Within MACE-MPA-0 (machine-learned potential), monoclinic Hf2Zr2S5O [Cm] (remark: doubtful: the cell and its end members may not have kept one structure) is found to have an E_mix (ref. HfZrS3 and HfZrO3, both C2/m) of 12.48 meV/atom.
monoclinic Hf2Zr2S3O3 [Cm] was studied in r²SCAN (remark: doubtful: the cell and its end members may not have kept one structure), where its E_mix (ref. HfZrS3 and HfZrO3, both C2/m) equals 60.27 meV/atom.